monoclinic HfO2 (P21/c), Ti on Hf's site next to a vacancy of O, on the O site with 3 Hf neighbours at a mean 2.08 Å, net spin 1 μB at charge +1 and 2 μB at charge 0 by HISS (remark: a real capture probably passes through an excited state; such barriers missed their lab check, and real ones can be far lower) -> classical barrier to electron trapping by the defect in charge state +1, from configuration-coordinate curves 0.11 eV, Marcus-theory energy barrier to electron capture, initial charge +1 0.08 eV